Formula, Space group, System, Functional, Result, experiment
CaZnO2, Pnma, -, DFT-r2SCAN, highest zone-centre vibration of the computed cell 630.4 cm⁻¹, -
BeCu2GeSe2S2, C2, -, DFT-PBEsol, highest zone-centre vibration of the computed cell 543.5 cm⁻¹; energy of mixing from BeCu2GeS4 and BeCu2GeSe4 in the I-42m structure 3.452 meV/atom, -
LuNbS4, I41/a, -, PET-OMAD-S (machine-learned potential), highest zone-centre vibration of the computed cell 400.3 cm⁻¹, -
L11 PdAg, R-3m, -, EAM (force field), highest zone-centre vibration of the computed cell 170.6 cm⁻¹, -
L12 ScAl3, Pm-3m, -, DFT-r2SCAN, highest zone-centre vibration of the computed cell 353.5 cm⁻¹; Poisson's ratio (Hill average) 0.169; longitudinal speed of sound in a polycrystal 8.102 km/s; transverse speed of sound in a polycrystal 5.114 km/s; elastic Debye temperature 650.8 K, "Poisson's ratio = 0.22 (L1_2, 298 K)"
GaAlSe3, Cc, using the GaAlS3 cell parameters, DFT-PBEsol, highest zone-centre vibration of the computed cell 426.8 cm⁻¹, -
Na3H3I2ClBr3, Cm, -, DFT-PBEsol, highest zone-centre vibration of the computed cell 2109 cm⁻¹, -
Zn3CoN, P4/mmm, -, MACE-MPA-0 (machine-learned potential), highest zone-centre vibration of the computed cell 837.8 cm⁻¹, -
ordered Ba0.5Ca0.5Se3, Amm2, -, PET-OMat-S+D3(BJ) (machine-learned potential), highest zone-centre vibration of the computed cell 269.7 cm⁻¹, -
Na5Li3O4, P-43m, -, DFT-PBEsol, highest zone-centre vibration of the computed cell 435.7 cm⁻¹, -
Ta3NbCo4Ge4, P-43m, -, DFT-r2SCAN, highest zone-centre vibration of the computed cell 320.1 cm⁻¹; energy of mixing from NbCoGe and TaCoGe in the F-43m structure -0.251 meV/atom, -
Cu6SnWS8, F-43m, -, DFT-PBEsol, highest zone-centre vibration of the computed cell 435.5 cm⁻¹; Poisson's ratio (Hill average) 0.333; longitudinal speed of sound in a polycrystal 4.438 km/s; transverse speed of sound in a polycrystal 2.219 km/s; elastic Debye temperature 276.7 K, -
KVBr5Cl, Imm2, -, DFT-PBEsol, highest zone-centre vibration of the computed cell 320.7 cm⁻¹, -
NaZrRhSn, F-43m, -, DFT-HSE06, highest zone-centre vibration of the computed cell 298.7 cm⁻¹, -
Cs3KH4, Cmmm, -, HSEsol, highest zone-centre vibration of the computed cell 774.1 cm⁻¹, -
Li3RhO4, Cmmm, -1% biaxial strain parallel to (010), DFT-PBEsol, "highest zone-centre vibration of the computed cell 660.7 cm⁻¹; largest spin moment on one atom 0.807 μB; energy relative to the unstrained cell 0.987 meV/atom; mean in-plane stress, positive in tension -1.860 GPa", -
LaYV2O8, I-4m2, -, r2SCAN+D3(BJ), highest zone-centre vibration of the computed cell 913.7 cm⁻¹; energy of mixing from LaVO4 and YVO4 in the I41/amd structure 17.78 meV/atom, -
La2SbS, C2/m, -, MACE-MPA-0 (machine-learned potential), highest zone-centre vibration of the computed cell 183.4 cm⁻¹, -
Ag2AcScSe4, P2/m, -, DFT-PBEsol, highest zone-centre vibration of the computed cell 220.2 cm⁻¹, -
Cs4Sr4AsPBi2, I4mm, -, DFT-r2SCAN, highest zone-centre vibration of the computed cell 186.4 cm⁻¹; energy of mixing from Cs2Sr2AsBi and Cs2Sr2PBi in the P4mm structure -0.176 meV/atom, -
Mg3SOSe, Cc, -, DFT-PBEsol, highest zone-centre vibration of the computed cell 514.4 cm⁻¹; energy of mixing from Mg3S2Se and Mg3O2Se in the Cc structure 42.23 meV/atom, -
B-V2O5, -, -, PET-OMat-S+D3(BJ) (machine-learned potential), highest zone-centre vibration of the computed cell 906.5 cm⁻¹, -
Pt2Ge2TeS, P21, -, optB88-vdW, highest zone-centre vibration of the computed cell 275.1 cm⁻¹; energy of mixing from PtGeTe and PtGeS in the P213 structure 68.20 meV/atom, -
ordered Sn0.5Si0.5, Amm2, -, DFT-PBEsol, highest zone-centre vibration of the computed cell 432.9 cm⁻¹, -
SrMgPtSi2, F222, -, PET-OMat-S (machine-learned potential), highest zone-centre vibration of the computed cell 381.6 cm⁻¹, -
K4Na3LiS2Se2, Fmm2, -, DFT-r2SCAN, highest zone-centre vibration of the computed cell 305.4 cm⁻¹; energy of mixing from K2Li2SSe and K2Na2SSe in the P4mm structure 11.72 meV/atom, -
SrCa2Se3, Immm, -, DFT-PBEsol, highest zone-centre vibration of the computed cell 229.0 cm⁻¹, -
NaAlP2Se3S3, P1, -, HSE06+D3, highest zone-centre vibration of the computed cell 564.5 cm⁻¹; energy of mixing from NaAlP2Se6 and NaAlP2S6 in the C2 structure 5.815 meV/atom, -
Mg2Zn2SSe3, Pmm2, -, DFT-r2SCAN, highest zone-centre vibration of the computed cell 347.9 cm⁻¹, -
KNaC2N2, Pmc21, -, DFT-r2SCAN, highest zone-centre vibration of the computed cell 2159 cm⁻¹, -
NbMnCoGa, F-43m, -, DFT-r2SCAN, highest zone-centre vibration of the computed cell 289.5 cm⁻¹, -
NbVBr6, I4/mmm, -, DFT-r2SCAN, highest zone-centre vibration of the computed cell 225.9 cm⁻¹; largest spin moment on one atom 2.561 μB, -